Computed values

compound; symmetry; system; theory; remark; result
rock-salt GaTe; -; -; r2SCAN+rVV10; -; "shear modulus 25 GPa; Young's modulus 66 GPa"
Sc₂In₂Se; R3̄m; -; r2SCAN meta-GGA; -; formation energy -0.86 eV per atom
Hf4NiBi2; I4/mcm; -; r2SCAN meta-GGA; -; net magnetic moment 0.00 μB per atom
Mg₃Nb₆O₁₁; P3̄m1; -; HSE06 hybrid DFT; -; computed least direct gap 1.68 eV
Pb3Mg3(TeO6)(PO4)2; P321; -; r2SCANh; without LO-TO splitting; highest zone-center phonon frequency 1071 cm⁻¹
Ga₄SnSb₂Se; I4̄2m; -; r2SCAN+rVV10; -; "shear modulus 31 GPa; Young's modulus 79 GPa"
Ti4SnSb; I4mm; -; r2SCAN meta-GGA; -; volume 19.0 Å³ per atom
ordered Hg₀.₂Cd₀.₈Se; R3m; (112̄3) slab; r2SCAN+rVV10; -; surface energy 0.50 J/m²
Sc₃Te₄; R3m; -; vdW-DF-cx; -; volume 27.8 Å³ per atom
Ba₂AgScO₄; P4/mmm; -; r2SCAN, on the structure from r2SCAN; -; electronic permittivity in r2SCAN 4.48
zircon-type LuAsO₄; -; gap: HSE06, wavelength: 355, thickness: 500; r2SCAN with independent particles and HSE06's gap, at 355 nm; -; "refractive index at 355 nm, if that lies below the direct gap 1.88; birefringence at 355 nm, if that lies below the direct gap 0.103"
HfMoN₂; Pnma; -; r2SCAN meta-GGA; "without scattering by electrons; metallic, and in good metals electrons carry most of the heat; the lattice part leaves out scattering by electrons, so may be too high"; "lattice thermal conductivity along a at 300 K by the Boltzmann equation in r2SCAN 9.58 W/(m K); lattice thermal conductivity along b at 300 K by the Boltzmann equation in r2SCAN 22.09 W/(m K); lattice thermal conductivity along c at 300 K by the Boltzmann equation in r2SCAN 9.83 W/(m K); mean lattice thermal conductivity with one isotope of each element at 300 K by the Boltzmann equation in r2SCAN 14.70 W/(m K); lattice thermal conductivity in its best direction at 300 K by the Boltzmann equation in r2SCAN 22.09 W/(m K)"
In₅As₃Se₃; Cm; start: r²SCAN, carriers: holes; G₀W₀@r2SCAN, with spin-orbit coupling where it matters, averaged at 300 K, over all directions; -; mean hole mass by G0W0 0.379 mₑ
In₃Se₄; R3̄m; -; r2SCAN+rVV10; -; "ratio of the second-greatest to the greatest of the three principal plasma energies 1; share of sunlight that a flat surface absorbs 62 %; transmittance of daylight through a film 10 nm thick 60 %; plasmonic quality −ε1/ε2 at 633 nm 0.00; reflectance at 633 nm 25 %; contrast of the reflectance between polarisations at 633 nm 5 points"
CePtZn; Pnma; (210) slab; r2SCAN meta-GGA; -; surface energy 1.00 J/m²
AgMg2GaTe4; I-42m; -; r2SCAN meta-GGA; -; electronic permittivity 6.75
Pr₂CuSi₂; C2/m; (112) slab; r2SCAN meta-GGA; -; work function 3.24 eV
MgMnP₂O₇; C2; -; r2SCAN+U; -; volume 11.0 Å³ per atom
CuCd₂GaS₄; I4̄; temperature: 300; HSE06 hybrid DFT; -; "lattice thermal conductivity in its best direction at 300 K by the Boltzmann equation in HSE06 6.72 W/(m K); mean lattice thermal conductivity with one isotope of each element at 300 K by the Boltzmann equation in HSE06 6.65 W/(m K); share of the heat-carrying phonons' scattering that is by four-phonon collisions at 300 K by the Boltzmann equation in HSE06 18.3 %; free path beyond which half of the heat is carried at 300 K by the Boltzmann equation in HSE06 145.5 nm; lattice thermal conductivity along a at 300 K by the Boltzmann equation in HSE06 6.72 W/(m K); lattice thermal conductivity along b at 300 K by the Boltzmann equation in HSE06 6.72 W/(m K)"
CdAlSbTe; R3m; -; HSEsol; -; "electronic permittivity 8.73; lowest optical vibration at Γ 27 cm⁻¹; highest vibration at Γ, with the longitudinal shift 328 cm⁻¹"
Ba₅In₄Te₄S₇; Imm2; -; derived from AMSET without the carriers' screening of phonons (r2SCAN's bands fitted to HSE06's, with spin-orbit coupling), and from the phonons' Boltzmann equation (r2SCAN); -; peak figure of merit with electrons at 600 K for the lattice scaled from 300 K 0.194
gamma-CuMoO₄; -; -; r2SCAN+U; -; highest vibration at Γ, without the longitudinal shift 981 cm⁻¹
Hg₂CdTeSe₂; Cmc2₁; -; HSE06 hybrid DFT; -; computed band gap 0.46 eV
kesterite-type Cu₂ZnSiTe₄; -; -; r2SCAN meta-GGA; -; electronic permittivity by r2SCAN 10.97